Calculated properties

* Hg$_4$TeSe$_3$ (space group P$\bar{4}$3m), biaxially strained by +3% in the (001) plane: DFT-PBEsol volume 30.8 Å³ per atom
* Pb3ZrHf2O9 (space group P4/mmm): rSCAN volume 14.0 Å³ per atom
* In$_6$AgNi$_3$ (space group P3m1): PET-MAD-S 1.6 (machine-learned potential) volume 18.6 Å³ per atom
* CuNi (space group P$\bar{6}$m2): DFT (LDA) volume 10.4 Å³ per atom
* Ta$_2$HfN$_3$ (space group P2/m): DFT (r2SCAN) volume 10.9 Å³ per atom
* CuAu-ordered AlGaN2 (space group P-4m2): DFT-PBE volume 11.2 Å³ per atom
* Ga2PAs (space group Pmn21): PET-MAD-S 1.6 (machine-learned potential) volume 21.5 Å³ per atom
* Mg$_2$LaKO$_4$ (space group P4/mmm): DFT-PBEsol volume 14.5 Å³ per atom
* Zn$_3$CdS$_4$ (space group P3m1): DFT-PBEsol volume 20.6 Å³ per atom
* Al$_3$GaMg$_2$O$_8$ (space group C2/m): MACE-MPA-0 (machine-learned potential) volume 9.8 Å³ per atom
* Ba2AgSb (space group Fm-3m): DFT (r2SCAN) volume 36.4 Å³ per atom
* TiTaNbCo9 (space group P4mm): DFT-PBE volume 11.8 Å³ per atom